| Formula | Case | Theory | Remark | Position of the +2/+1 level above the valence-band top of orthorhombic HfO2 [eV] |
|---|---|---|---|---|
| O vacancy with 2 La in place of 2 Hf beside it near the interface of orthorhombic HfO2(100) on amorphous SiO2 | offset 0.3 Å from interface no. 1 toward the interior of the orthorhombic HfO2 | TASK | one site in one model; a metastable level in HSE06; involves a charge at which the stack's own anions bond to each other; the same calculation in HSE06 missed its lab check | 0.49 |